BeCu2GeSe2S2 [C2] / PBEsol+D3(BJ) (remark: doubtful: it includes the strain energy of another functional's geometry) / heat of formation: -0.42 eV per atom
Cs3NbO4 [Imm2] / WC / computed band gap: 3.67 eV
Cd$_3$S$_2$Se [Cmc2$_1$, #36] / PET-OMat-S+D3(BJ) (machine-learned potential) / lattice thermal conductivity (κ$_{xx}$ + κ$_{yy}$ + κ$_{zz}$)/3 at 300 K: 5.822 W/(m K) / Tr(κ$_L$)/3 at 300 K with zero isotopic mass variance: 6.005 W/(m K)
GeSi7C8 [P-4m2] / PET-OMAD-S+D3(BJ) (machine-learned potential) / heat of formation: -0.23 eV per atom